Computed values

Formula, Space group, System, Theory, Density of states within about 0.4 eV of the Fermi level [states/eV per atom]
InNb3, No. 223, "hafnium at the indium position, 1 of 8 replaced", PBEsol, 1.183
A15 GeMo3, -, "aluminum at the germanium position, with 25% aluminum", r2SCAN+rVV10, 0.477